{"compound": "methyl-terminated amorphous SiO2 with residual OH (2.8 Si-CH3 and 1.4 OH per nm²), a model of SiOCH", "system": "reaction O-H* + RuCp2 → O-Ru(C5H5)* + CpH (RuCp2 = bis(cyclopentadienyl)ruthenium) at a full inhibitor layer of acetic acid (bound by AcOH + OH* → C2H3O2* + H2O; 0.7 per nm²), lateral cell area 1.45 nm², under 10 Pa of gas", "method": "transition-state theory on HSE06-D3(BJ)//r²SCAN+rVV10", "remark": "not checked against measurements; one patch of a glass that a learned potential made; the slab may have a lower form; with estimated vibrations", "lg(r_net / s⁻¹) per site, competing pathways excluded, T = 150 °C": -25.9, "lg(r_net / s⁻¹) per site, competing pathways excluded, T = 250 °C": -20.3, "lg(r_net / s⁻¹) per site, competing pathways excluded, T = 350 °C": -16.9}
{"compound": "clean TiN(100) surface", "system": "reaction IMe → C5H8N2* (in which its C bonds to the surface's N; IMe = 1,3-dimethylimidazol-2-ylidene), lateral cell area 1.16 nm², under 10 Pa of gas", "method": "transition-state theory on r²SCAN+rVV10", "remark": "this method missed its lab check on sticking probabilities; the product can fall back, so it assumes a further step that takes 1 s", "lg(r_net / s⁻¹) per site, competing pathways excluded, T = 150 °C": -3.6, "lg(r_net / s⁻¹) per site, competing pathways excluded, T = 250 °C": -3.3, "lg(r_net / s⁻¹) per site, competing pathways excluded, T = 350 °C": -4.5, "lg(r_net / s⁻¹) per site, competing pathways excluded, T = 450 °C": -5.9}
{"compound": "clean (0001) facet of Ru", "system": "reaction Ru(tmm)(CO)3 → C7H5O3Ru* + H* (by C-H scission; Ru(tmm)(CO)3 = tricarbonyl(trimethylenemethane)ruthenium) at a full inhibitor layer of trimethylamine (bound by NMe3 → C3H8N* + ½ H2; 3.2 per nm²), lateral cell area 1.57 nm², under 10 Pa of gas", "method": "transition-state theory on rev-vdW-DF2//r²SCAN+rVV10", "remark": "not checked against measurements; assumes that the H is carried off; with estimated vibrations", "lg(r_net / s⁻¹) per site, competing pathways excluded, T = 150 °C": -10.2, "lg(r_net / s⁻¹) per site, competing pathways excluded, T = 250 °C": -8.5, "lg(r_net / s⁻¹) per site, competing pathways excluded, T = 350 °C": -7.3}
{"compound": "a-HfO2 with a surface OH coverage of 6.7 per nm²", "system": "reaction Hf(NMe2)4 → HfC8H24N4(H)* (in which the surface's O-H bond parts, with what it took from the surface in brackets; Hf(NMe2)4 = tetrakis(dimethylamido)hafnium) at a full inhibitor layer of chlorotrimethylsilane (bound by SiMe3Cl + H* → SiC3H9* + HCl; 2.5 per nm²), less one molecule per cell,, lateral cell area 1.19 nm², under 10 Pa of gas", "method": "transition-state theory on HSE06-D3(BJ)//r²SCAN+rVV10", "remark": "not checked against measurements; a product has no bond to the surface, and might desorb; one patch of a glass that a learned potential made; the product can fall back, so it assumes a further step that takes 1 s; with estimated vibrations", "lg(r_net / s⁻¹) per site, competing pathways excluded, T = 150 °C": -9.2, "lg(r_net / s⁻¹) per site, competing pathways excluded, T = 250 °C": -11.4, "lg(r_net / s⁻¹) per site, competing pathways excluded, T = 350 °C": -12.9}
{"compound": "NH2/NH-terminated amorphous Si3N4 (4.3 NH2/nm², 4.3 NH/nm²)", "system": "reaction N-H* + HfCp(NMe2)3 → N-Hf(C5H5)(NMe2)2* + HNMe2 (HfCp(NMe2)3 = (cyclopentadienyl)tris(dimethylamido)hafnium) at a full inhibitor layer of butylamine (bound by BuNH2 → C4H11N*; 1.7 per nm²), lateral cell area 1.16 nm², under 10 Pa of gas", "method": "transition-state theory on ωB97M-V//r²SCAN+rVV10", "remark": "not checked against measurements; a spectator ligand has slipped on or left its metal; an unconfirmed saddle; its edge-sharing tetrahedra may be unusually reactive; one patch of a glass that a learned potential made; the separated products may be too high; the slab has a lower form; with estimated vibrations", "lg(r_net / s⁻¹) per site, competing pathways excluded, T = 150 °C": -4.1, "lg(r_net / s⁻¹) per site, competing pathways excluded, T = 250 °C": -4.2, "lg(r_net / s⁻¹) per site, competing pathways excluded, T = 350 °C": -4.3}
{"compound": "bare W(110)", "system": "reaction Hf(NMe2)4 → C8H23HfN4* + H* (by C-H scission; Hf(NMe2)4 = tetrakis(dimethylamido)hafnium) at a full inhibitor layer of (dimethylamino)trimethylsilane (bound by SiMe3(NMe2) → SiC5H14N* + ½ H2; 2.0 per nm²), less one molecule per cell,, 1.48 nm² cell, gas at 10 Pa", "method": "transition-state theory on rev-vdW-DF2//r²SCAN+rVV10", "remark": "not checked against measurements; an unconfirmed saddle; with estimated vibrations", "lg(r_net / s⁻¹) per site, competing pathways excluded, T = 150 °C": 4.1, "lg(r_net / s⁻¹) per site, competing pathways excluded, T = 250 °C": 4.1, "lg(r_net / s⁻¹) per site, competing pathways excluded, T = 350 °C": 4.0}
{"compound": "clean (110) facet of Mo", "system": "reaction tBuCOOH → C5H9O2* + H* (by C-H scission; tBuCOOH = pivalic acid), lateral cell area 1.12 nm², under 10 Pa of gas", "method": "transition-state theory on rev-vdW-DF2//r²SCAN+rVV10", "remark": "this method missed its lab check on sticking probabilities; assumes that the H is carried off; with estimated vibrations", "lg(r_net / s⁻¹) per site, competing pathways excluded, T = 150 °C": 4.1, "lg(r_net / s⁻¹) per site, competing pathways excluded, T = 250 °C": 4.3, "lg(r_net / s⁻¹) per site, competing pathways excluded, T = 350 °C": 4.3, "lg(r_net / s⁻¹) per site, competing pathways excluded, T = 450 °C": 4.3}
{"compound": "a-MoO3 with 4.1 OH/nm² (Mo native oxide model)", "system": "reaction [C4H9S]* + MoCl5 → Cl* + [C4H9S]MoCl4 at a full inhibitor layer of butanethiol (bound by BuSH + OH* → C4H9S* + H2O; 4.1 per nm²), lateral cell area 1.46 nm², under 10 Pa of gas", "method": "transition-state theory on r²SCAN+rVV10", "remark": "not checked against measurements; a lower path may exist; from a constrained structure, not a true saddle; one patch of a glass that a learned potential made; with estimated vibrations", "lg(r_net / s⁻¹) per site, competing pathways excluded, T = 250 °C": -7.3, "lg(r_net / s⁻¹) per site, competing pathways excluded, T = 400 °C": -5.8, "lg(r_net / s⁻¹) per site, competing pathways excluded, T = 550 °C": -4.8}
{"compound": "a-Al2O3 with a surface OH coverage of 7.2 per nm²", "system": "reaction O-H* + MoO2Cl2 → O-MoO2Cl* + HCl at a full inhibitor layer of CF3COOH (bound by CF3COOH + OH* → C2O2F3* + H2O; 3.6 per nm²), less one molecule per cell,, lateral cell area 1.11 nm², under 10 Pa of gas", "method": "transition-state theory on HSE06-D3(BJ)//r²SCAN+rVV10", "remark": "not checked against measurements; one patch of a glass that a learned potential made; the slab has a lower form; with estimated vibrations", "lg(r_net / s⁻¹) per site, competing pathways excluded, T = 250 °C": 2.4, "lg(r_net / s⁻¹) per site, competing pathways excluded, T = 400 °C": 1.5, "lg(r_net / s⁻¹) per site, competing pathways excluded, T = 550 °C": 1.0}
{"compound": "clean (111) facet of Cu", "system": "reaction Ru(EtCp)2 → C14H17Ru* + H* (by C-H scission; Ru(EtCp)2 = bis(ethylcyclopentadienyl)ruthenium) at a full inhibitor layer of pyrrole (bound by pyrrole → C4H4N* + ½ H2; 4.0 per nm²), less one molecule per cell,, lateral cell area 1.48 nm², under 10 Pa of gas", "method": "transition-state theory on r²SCAN+rVV10", "remark": "not checked against measurements; assumes that the H is carried off; with estimated vibrations", "lg(r_net / s⁻¹) per site, competing pathways excluded, T = 150 °C": -5.7, "lg(r_net / s⁻¹) per site, competing pathways excluded, T = 250 °C": -4.7, "lg(r_net / s⁻¹) per site, competing pathways excluded, T = 350 °C": -4.0}